Simulation summary

We ran DFT (PBEsol) on Al2 Cu1 Ir1 Ni2 (P-4m2) and found that its formation enthalpy is -0.10 eV/atom. When O10 Ta3 V1 (Pmm2) is calculated with DFT (PBE) (remark: doubtful), the hole conductivity effective mass (directional harmonic mean) is 2.302 m_0. When MgCd2Zn5Te8 (P3m1) is calculated with DFT (PBEsol), the electron effective mass is 0.08 m_0. We ran r2SCAN+rVV10 on C7 Si5 (Amm2) (at 1.5 GPa) and found that its mean density of states in a window of roughly ±0.4 eV centred on E_F is 0.227 states/eV per atom. When Ba1 O6 Pb1 Sn2 (Pmm2) is calculated with HSE06 hybrid DFT, the calculated lowest direct bandgap is 3.418 eV. When BaSrTi2O6 (P4mm) is calculated with DFT (PBEsol), the electron effective mass is 0.61 m_0. When Cd3 Cs2 N2 S1 (P6/mmm) is calculated with PET-OMat-S (machine-learned potential), the lowest ω_opt(Γ) (< 0 if imaginary) is -183.2 1/cm. We ran rSCAN on a sheet of CrMoO6 (+1% biaxial strain in its plane) and found that its hole conductivity effective mass (directional harmonic mean) is 1.274 m_0. We ran DFT (PBEsol) on ordered TiSi0.625Ge0.375 (Pm) (under uniaxial strain of +3% in the [010] direction) and found that its mean density of states in a window of roughly ±0.4 eV centred on E_F is 0.696 states/eV per atom, its energy relative to the unstrained structure is 4.522 meV/atom and its uniaxial stress (+ tensile, − compressive) is 3.144 GPa. We ran PET-OMat-S (machine-learned potential) on Al1 Ga1 N1 P1 (Pmm2) and found that its bulk modulus B_0 is 111 GPa. When Co1 Fe2 Mn1 (P2/m) ((001) in-plane biaxial strain of +1%) is calculated with DFT-LDA, the total magnetic moment per atom is 1.91 Bohr magnetons per atom. When Al1 Bi2 O6 Sc1 (P-6m2) is calculated with DFT (PBEsol), the calculated lowest direct bandgap is 1.528 eV. We ran SCAN on Sn3SSe2 (P-3m1) and found that its volume is 26.1 A^3/atom. When O3 Ti1 V1 (R3c) (at 5 GPa) is calculated with DFT (PBEsol), the total magnetic moment per atom is 0.26 Bohr magnetons per atom. We ran r2SCAN+D3(BJ) on Zn4SiGe3N8 (P1) (-2.4% uniaxial strain along [010]) and found that its electron effective mass is 0.24 m_0. When ordered Ga0.5Al0.5As (Cm) (uniaxially strained by +1.6% along [100], zero transverse strain) is calculated with DFT (PBEsol), the average nearest-neighbor distance ⟨d_NN⟩ is 2.471 angstrom, the shortest Al nearest-neighbour distance is 2.467 angstrom and the longest Al–X distance (X = first-shell neighbor) is 2.485 angstrom. When Li2 Nb1 O6 V1 (R-3) (at the lattice parameters of Li2TaNbO6) is calculated with r2SCAN meta-GGA, the bulk modulus B_0 is 109 GPa. We ran PBE+D3(BJ) on ordered GaTe0.25Se0.75 (P3m1) ((0001) in-plane biaxial strain of -0.5%) and found that its calculated band gap E_g is 0.57 eV. When Ge1 In1 Sc1 Se4 (I-4m2) ((001) biaxial strain, ε_∥ = +3%, ε_⊥ = 0) is calculated with DFT (PBEsol), the energy relative to the unstrained structure is 18.81 meV/atom and the direction-averaged in-plane stress σ_ip (positive for tension) is 4.036 GPa. When rutile VO2 is calculated with DFT (PBEsol), the lattice parameter along the a axis is 4.540 angstrom, the length of lattice vector c is 2.807 angstrom, the D_calc is 4.763 g/cm^3 and the average nearest-neighbor distance ⟨d_NN⟩ is 1.907 angstrom. Experiment gives it a = 4.53, c = 2.869 Å (rutile, high-temperature tetragonal phase) and a density of 4.65 g/cm³ (tetragonal, theoretical density). We ran DFT-LDA on TiAl3 (Pm-3m) (on the lattice of HfAl3) (remark: doubtful) and found that its Fermi-surface average of v_F is 4.884 10⁵ m/s. When Ga2 Ge2 Te5 (Cm) is calculated with DFT (PBE), the average distance from the Ga site to its 6 nearest neighbors is 2.949 angstrom. We ran DFT (PBE) on Mn2IrPd (P4/mmm) (remark: doubtful) and found that its mean density of states in a window of roughly ±0.4 eV centred on E_F is 0.994 states/eV per atom. When Pd1 Pt1 Si1 (F-43m) is calculated with DFT (PBE), the lowest ω_opt(Γ) (< 0 if imaginary) is 170.8 1/cm.